Simulation summary

We ran r2SCAN+rVV10 on orthorhombic SrI2 in Pbca and found that its G is 10 GPa and its elastic modulus is 26 GPa.